DFT results

B on Si's site with added H near the interface of pseudomorphic Si0.75Ge0.25 on Si(001), 0.7 Å into the Si from interface 1 / HSE06 (remark: one site in one model; a metastable level; the passivant doesn't stay bonded at the defect; this method missed its lab check) / -1/-2 CTL relative to the Si₀.₇₅Ge₀.₂₅ VBM: 0.45 eV
SiO₂ on Si₀.₇₅Ge₀.₂₅(001) coherently strained to Si, Si dangling bond (backed by two Si and one Ge, a centre of the Pb family) with added O near the interface, in the Si₀.₇₅Ge₀.₂₅, 0.9 Å away from interface 1 / HISS (remark: one site in one model; one charge is only metastable; a lower structure may be missing; the passivant also bonds to other atoms; includes a wider rearrangement of the stack; its rebonding leaves an atom further out short of a bond; the same calculation in HSE06 missed its lab check) / 0/-1 CTL relative to the Si₀.₇₅Ge₀.₂₅ VBM: 1.24 eV
Si vacancy near the interface of HfO₂/SiO₂ on Si₀.₇₅Ge₀.₂₅(001) pseudomorphically strained to Si, d = 1.6 Å from interface 4 into Si₀.₇₅Ge₀.₂₅, bottom (001) face of Si₀.₇₅Ge₀.₂₅ facing SiO₂, 4-fold Si coordination / TASK (remark: one site in one model; one charge is only metastable; includes a wider rearrangement of the stack; the same calculation in HSE06 missed its lab check) / -1/-2 CTL relative to the Si₀.₇₅Ge₀.₂₅ VBM: 0.91 eV